We ran scalar-relativistic PBE0 on a two-atom system of uncharged P and Lu in free space (ΔE = E_pair − ΣE_atom, lowest electronic state identified) (remark: not checked against measurements) and found that its interaction energy (2 Å apart) is -1.865 eV and its interaction energy (2.2 Å apart) is -2.837 eV.

We ran DFT-r2SCAN on an O atom (bonded to 2 Ga and 1 Zn; 2.59 Å from the defect) at an O vacancy (charge +2; the missing O was bonded to 3 Ga; nearest metals Ga at 1.7 Å, Ga at 1.9 Å, Zn at 3.1 Å, Zn at 3.3 Å and Ga at 3.4 Å) in amorphous indium gallium zinc oxide with an atomic ratio of In:Ga:Zn = 1:3:2 (remark: such values missed their lab check; a learned potential made the glass; includes a lasting rearrangement of the glass) and found that its quadrupole coupling C_Q of ¹⁷O is 5.74 MHz and its field-gradient asymmetry η is 0.49.

When the aqueous oxidation of the Si-H bond of SiH(SiH3)2-H (a cluster model of silicon) by H2O2 with HCl (3 extra waters included explicitly, relative to the preassociated etchant at 1 M, single-step oxidation path) is calculated with ωB97M-V/SMD//B3LYP-D4 (remark: this method missed its lab check; probably too high, as this functional overestimates saddles with a long O-O bond), the electronic energy of the transition state relative to the separated reactants (Si-O forms, H-O forms, Si-H breaks, O-O breaks and H transfer) is 97.8 kJ/mol.

We ran ωB97X-D3(BJ) on the reactant complex (RC) for CH₃CH₂OH + Si(NH₂)(OSiH₃)₃ → NH₃ + Si(OSiH₃)₃(OCH₂CH₃) in the gas phase (singlet; second reactant: a molecular model of an amino group on oxide; surface modeled: silicon oxynitride) and found that its H-O distance (bond that the reaction breaks) is 0.97 Å, its H-O Mayer bond order (bond that the reaction breaks) is 0.92, its Si-N distance (bond that the reaction breaks) is 1.73 Å, its Si-N Mayer bond order (bond that the reaction breaks) is 1.21, its H-N distance (bond that the reaction forms) is 2.02 Å and its H-N Mayer bond order (bond that the reaction forms) is 0.05.

When the reaction WF₄Cl(g) → WF₄(g) + Cl(g) is calculated with B2GP-PLYP-D3(BJ)//ωB97X-D3(BJ) (remark: not checked against measurements), the bond dissociation energy at 0 K is 3.26 eV.

When F on O's site in amorphous InGaZnO4 (at an O site originally bonded to Ga at 1.82 Å, In at 2.10 Å, In at 2.11 Å) is calculated with HISS (remark: a learned potential made the glass; not checked against measurements; one site in one model), the reaction energy of filling the O vacancy (negative if favourable) (from ½F2, charge 0 when empty and +1 when filled, Fermi level at the conduction band minimum) is -4.71 eV and the reaction energy of filling the O vacancy (negative if favourable) (from ½F2, charge +2 when empty and +1 when filled, Fermi level at the conduction band minimum) is -5.74 eV.

When Ta(NtBu)(NEt2)3 adsorbed on bare Ge(100), with buckled dimers (p(2×2)) (adsorbed without dissociation, 0.39/nm²) is calculated with RPBE-D3//r2SCAN+rVV10 (remark: the same calculation in r2SCAN+rVV10 missed its lab check), the adsorption energy (negative if bound) is -1.19 eV.

When the reaction O-H* + AlMe2(OiPr) → O-AlMe(OiPr)* + CH4 (AlMe2(OiPr) = isopropoxodimethylaluminium) on methylated amorphous SiO2 (a model of SiOCH), with 2.8 Si-CH3 and 1.4 OH per nm² (1.45 nm² cell) is calculated with r2SCAN+rVV10 (remark: one patch of a glass that a learned potential made; the slab may have a lower form), the H-C distance at the transition state (a bond that the reaction forms) is 1.57 Å, the Al-O distance at the transition state (a bond that the reaction forms) is 1.90 Å, the O-H distance at the transition state (a bond that the reaction breaks) is 1.12 Å, the Al-C distance at the transition state (a bond that the reaction breaks) is 2.09 Å and the lower bound on the transition state's imaginary frequency is 804 cm-1.

When interstitially incorporated In in amorphous Si₃N₄ (in charge state +1, mean value across supercells) is calculated with DD-PBE0 on r2SCAN geometries (remark: not checked against measurements; a learned potential made the glass; the guest binds to a flaw of the glass in some cells; a lower path may be missing), the barrier to migrate 10 Å from its lowest site is 5.39 eV.

We ran PBEsol ΔSCF on r2SCAN+rVV10 geometries on a C atom (in CH3; bonded to 3 H, and to Al of the surface; one of 2 alike) of reacted AlMe3 (split into CH3Al (on O) and 2 × CH3 (on Al)) on clean α-Al₂O₃(0001) surface (surface concentration Γ = 0.73 nm⁻²) (remark: its lab check passed, but had no case like this; other products may be lower) and found that its core-level C 1s binding energy (from the vacuum level of the adsorbate-free surface, calibrated to one measured line) is 287.79 eV.

When SnCl₄²⁻ (aq) (distorted seesaw, singlet) is calculated with B3LYP-D4/C-PCM with no outer waters, the highest harmonic wavenumber is 230 cm-1.

When interstitial N at the Σ3 (111)[1-10] symmetric tilt grain boundary in CsCl-type RuAl (3.24 solute atoms per nm²) is calculated with LAK + Landauer transport (remark: the same calculation in r2SCAN missed its lab check on pure metals' clean boundaries; the solute hardly binds there; the solute's site lies off the boundary plane; the functionals differ widely on the added resistance; may not be converged), the specific resistance added to the clean boundary's is -0.060 fΩ m², the specific resistance is 1.47 fΩ m², the mean electron reflection probability is 67.1 % and the Landauer conductance per area is 0.4575 ×10¹⁵ S/m².

When the gas-phase dissociation InCl3(py)⁻ → InCl2(py) + Cl⁻ (py: pyridine) is calculated with ωB97M-V//ωB97X-D3(BJ) (remark: not checked against measurements), the dissociation energy at 0 K is 1.81 eV.

We ran HSE06+D3(BJ)//r2SCAN+rVV10 on a cluster of 6 Mo atoms on a single layer of 1T-HfS₂ (lowest-energy geometry found, no chemical reaction with the support) (remark: the same calculation in r2SCAN+rVV10 missed its lab check; rests on an intact structure that is metastable against reacting with the surface) and found that its binding energy per atom against isolated adatoms (positive if bound) is 0.27 eV, its binding energy per atom against free atoms (positive if bound) is 3.58 eV and its energy to split into adsorbed clusters of 4 and 2 atoms is 1.83 eV.

We ran ωB97M-V/SMD//B3LYP-D4 on the aqueous cleavage of the P-O bond of PO(OH)2-OSi(OH)3 (a cluster model of phosphosilicate glass) by HF with H3O⁺ (3 additional explicit water molecules, 1 M preassociated etchant, associative pathway) (remark: this method missed its lab check) and found that its gas-phase electronic part of the Gibbs energy barrier at 25 °C is -59.8 kJ/mol, its continuum solvation part of the Gibbs energy barrier at 25 °C is 80.3 kJ/mol, its zero-point part of the Gibbs energy barrier at 25 °C is 14.7 kJ/mol, its thermal enthalpy part of the Gibbs energy barrier at 25 °C is -2.0 kJ/mol and its entropic (-TΔS) part of the Gibbs energy barrier at 25 °C is 60.3 kJ/mol.

We ran DFT-r2SCAN on a Zn atom (bonded to 4 O and 1 H; to 4 O without the defect; 1.86 Å from the defect) at interstitial H (charge -1; as H on metal; nearest metals In at 1.8 Å, Zn at 1.9 Å, In at 2.7 Å, Zn at 2.8 Å and Zn at 3.6 Å) in amorphous indium gallium zinc oxide with an atomic ratio of In:Ga:Zn = 5:1:3 (remark: such values missed their lab check; a learned potential made the glass; usually not the lowest form at this charge) and found that its quadrupole coupling C_Q of ⁶⁷Zn is -10.8 MHz and its field-gradient asymmetry η is 0.26.

When the gas-phase dissociative ionization e⁻ + GeBrI2 → GeBrI⁺ + I + 2 e⁻ is calculated with PBE0-D3(BJ)//ωB97X-D3(BJ) (remark: not checked against measurements), the thermochemical threshold energy at 0 K is 10.29 eV.

When a two-atom system of uncharged Cu and Br in free space (ΔE = E_pair − ΣE_atom, lowest electronic state identified) is calculated with scalar-relativistic ωB97M-V (remark: not checked against measurements), the interaction energy (1.2 Å apart) is 37.39 eV, the interaction energy (1.3 Å apart) is 22.38 eV, the interaction energy (1.4 Å apart) is 12.72 eV, the interaction energy (1.5 Å apart) is 6.463 eV, the interaction energy (1.6 Å apart) is 2.424 eV and the interaction energy (1.8 Å apart) is -1.733 eV.

We ran transition-state theory on r2SCAN+rVV10 on tetrakis(dimethylamido)hafnium adsorbed on a full inhibitor layer of trimethylamine (bound by NMe3 → C3H8N* + ½ H2; 3.2 per nm²), less one molecule per cell, on bare Ru(0001) (1.57 nm² cell, gas at 10 Pa) (remark: not checked against measurements; with estimated vibrations) and found that its log10 of the equilibrium fractional coverage by the intact molecule, ignoring reactions (250 °C) is -5.6.

When a two-atom system of uncharged P and Cd in free space (ΔE = E_pair − ΣE_atom, lowest electronic state identified) is calculated with scalar-relativistic r2SCAN (remark: not checked against measurements), the interaction energy (0.6 Å apart) is 773.1 eV, the interaction energy (0.7 Å apart) is 475.2 eV, the interaction energy (0.8 Å apart) is 289.9 eV, the interaction energy (0.9 Å apart) is 176.4 eV, the interaction energy (1 Å apart) is 109.7 eV and the interaction energy (1.1 Å apart) is 69.96 eV.

When the reaction AlH(Me-amd)* → Al(Me-amd)* + H* on Co(0001) (Me-amd: N,N'-dimethylacetamidinate) is calculated with optB88-vdW//rev-vdW-DF2 (remark: this method puts whole depositions too far uphill), the reaction energy (each species adsorbed separately) is -0.09 eV.

We ran DFT-HSE06 on Br on S's site in 2H-MoS2 (P63/mmc) (remark: this method missed its lab check on levels) and found that its emission width at 300 K (hole capture at charge 0) is 0.25 eV.

We ran r2SCAN+rVV10 on rev-vdW-DF2 geometries on an ordered monolayer of the thiol C2H6S (R-SH → RS* + H*, R = ethyl, H* on a surface anion) on bare monoclinic WO3(001) (remark: not checked against measurements; a small difference, which magnifies errors; at one density or more, protons moved, so the layer isn't quite the equation's product) and found that its reaction energy per added molecule (on going from 1.84 to 3.69 per nm², negative if favourable) is -1.2 eV.

When Al-doped rutile TiO₂ with 1 Al replacing Ti and 1 interstitial H per 8 formula units (pseudomorphic (101) film on RuO₂, lowest-energy arrangement identified, space group P1, parent rutile axes, single-domain constant-strain response at 0 K) is calculated with DFT-PBEsol (remark: the same calculation in r2SCAN+rVV10 missed its lab check; for one orientation of the dopants; undoped rutile TiO2 comes out much too soft), the permittivity between fields of ±1 MV/cm (normal to the film) is 151, the polarization induced by 1 MV/cm (normal to the film, in the stiffer sense) is 11.83 μC/cm² and the energy density stored at 1 MV/cm (normal to the film, in the stiffer sense) is 5.57 J/cm³.